DFT results

ωB97M-V//ωB97X-D3(BJ) run on gas-phase fragmentation of the TaFCl3⁻ anion to F⁻ and neutral TaCl3 (remark: not checked against measurements; spin-contaminated; a ground state's spin is unsure) finished: fragmentation energy at 0 K = 4.45 eV
ωB97M-V//ωB97X-D3(BJ) run on gas-phase dissociation Hf(NMe2)2(OMe)⁻ → Hf(NMe2)2⁻ + OCH3 (remark: not checked against measurements) finished: fragmentation energy at 0 K = 5.12 eV